DFT results

PET-OMat-S (machine-learned potential) gives α-tungsten(VI) oxide (P4/ncc, tetragonal) (remark: doubtful) a ΔE relative to P1 of -50.27 meV per atom.